Calculated properties

Within DFT-r2SCAN, ScVP in P4/nmm is found to have a net spin moment of 0.0 Bohr magnetons per atom. Within r2SCAN+rVV10, CaLa2HfAs4 in P2/m is found to have a C46 of 19.3 GPa. Within DFT-r2SCAN, CaScGa2 in P4/mmm is found to have a reflectance (λ = 450 nm) of 56 %, a reflectance (λ = 550 nm) of 58 %, a reflectance (λ = 633 nm) of 55 % and a reflectance (λ = 650 nm) of 54 %. Within r2SCAN+rVV10, CsRbNaBP2 in C2/m is found to have a VB1–VB2 splitting of 0.10 eV.